Calculated properties

Pb5Sn3Cu4 (space group P-43m, #215) by PBEsol+D3 (remark: doubtful: it includes the strain energy of another functional's geometry) -> E_mix (ref. CuSn2 and CuPb2, both Fm-3m) 13.85 meV atom⁻¹
Pb7SnCu4 (space group P-43m, #215) by PBEsol+D3 (remark: doubtful: it includes the strain energy of another functional's geometry) -> E_mix (ref. CuSn2 and CuPb2, both Fm-3m) 3.761 meV atom⁻¹